Ba7ScBi2O2 (space group I4/mmm) by r2SCAN meta-GGA => mean atomic volume 38.3 Å3/atom
MgHfTiO5 (space group Cmc2_1, orthorhombic), (001) biaxial strain, ε = +0.8% by MACE-MPA-0 (machine-learned potential) => mean atomic volume 12.8 Å3/atom